DFT results

Task: estimate the r2SCAN result for Bi3NbO7 (space group C2221) (remark: has imaginary modes).
Answer: electronic permittivity 6.34, refractive index 2.52, birefringence 0.059, reflectance below the gap 0.186, electronic polarisability 25.0 Å³ per formula unit and highest polar longitudinal frequency 829 cm-1

Task: estimate the r2SCAN result for Hf3GeO8 (space group I-42m).
Answer: electronic permittivity 4.52, ionic permittivity 17.7, refractive index 2.13, birefringence 0.078, reflectance below the gap 0.130 and electronic polarisability 16.7 Å³ per formula unit

Task: estimate the r2SCAN+rVV10 and PBEsol+U result for VS3 (space group P21/m).
Answer: electronic permittivity 11.6, ionic permittivity 0.70, refractive index 3.41, birefringence 1.042, reflectance below the gap 0.299 and electronic polarisability 13.3 Å³ per formula unit

Q: What does HSE06 give for La3AgGeS7 (space group P63)?
A: The electronic permittivity is 6.31, the refractive index is 2.51, the birefringence is 0.006, the reflectance below the gap is 0.185 and the electronic polarisability is 42.8 Å³ per formula unit.